{"compound": "amorphous InGaZnO4", "system": "In atom (bonded to 5 O at 2.04 to 2.29 Å), defect-free, quenched sample 1", "method": "LAK on r2SCAN geometries", "remark": "such values missed their lab check, which had only other elements; a learned potential made the glass", "quadrupole coupling C_Q of ¹¹⁵In [MHz]": 270}